Calculated properties

| formula | space group | theory | result |
|---|---|---|---|
| cubic Fr2LiAcCl6 | Fm-3m, no. 225 | r2SCAN+rVV10 | frequency of the uppermost Cl NQR line 1.99 MHz |
| cubic Rb2NaTmCl6 | Fm-3m, no. 225 | r2SCAN+rVV10 | frequency of the uppermost Cl NQR line 2.87 MHz |
| cubic Sr2ErReO6 | Fm-3m, no. 225 | r²SCAN | frequency of the uppermost O NQR line 0.239 MHz |
| cubic Ba2InTeO6 | Fm-3m, no. 225 | r²SCAN | frequency of the uppermost O NQR line 2.21 MHz |
| cubic Ba2PaWO6 | Fm-3m, no. 225 | r2SCAN+U | frequency of the uppermost O NQR line 0.219 MHz |
| cubic LaCu3Ni4O12 | Im-3, no. 204 | r2SCAN+U | frequency of the uppermost O NQR line 2.64 MHz |
| hexagonal La2NiBeI | P-6m2, no. 187 | r2SCAN+rVV10 | frequency of the uppermost I NQR line 62.0 MHz |
| Tl2ThTeO6 | Fm-3m | r²SCAN | frequency of the uppermost O NQR line 1.97 MHz |
| cubic Rb2NaInCl6 | Fm-3m, no. 225 | r2SCAN+rVV10 | frequency of the uppermost Cl NQR line 10.7 MHz |
| cubic Ba2AgBiO6 | Fm-3m, no. 225 | r²SCAN | frequency of the uppermost O NQR line 3.22 MHz |
| Ba2PrSbO6 | Fm-3m | r²SCAN | frequency of the uppermost O NQR line 1.04 MHz |
| Cs2CdGeCl6 | Fm-3m | r2SCAN+rVV10 | frequency of the uppermost Cl NQR line 12.5 MHz |
| hexagonal Ti4SiN2S | P-6m2, no. 187 | r²SCAN | frequency of the uppermost S NQR line 2.92 MHz |
| cubic K2NaCrH6 | Fm-3m, no. 225 | r²SCAN | frequency of the uppermost H NQR line 0.038 MHz |
| cubic Rb2KIrO6 | Fm-3m, no. 225 | r²SCAN | frequency of the uppermost O NQR line 0.588 MHz |
| NaRaIrH6 | F-43m | r²SCAN | frequency of the uppermost H NQR line 0.064 MHz |